First-principles data

gaseous PtO(OH)⁺, singlet, cation of: hydroxooxoplatinum
functional: ωB97X-D3(BJ)
shortest distance from the central platinum atom to a ligand oxygen atom: 1.643 angstrom
largest Pt–O separation between centre and ligand: 1.737 angstrom
O–Pt–O angle: 172 degrees

gaseous PtO(OH)⁻, triplet, anion of: hydroxooxoplatinum
functional: ωB97X-D3(BJ)
shortest distance from the central platinum atom to a ligand oxygen atom: 1.773 angstrom
largest Pt–O separation between centre and ligand: 1.971 angstrom
O–Pt–O angle: 180 degrees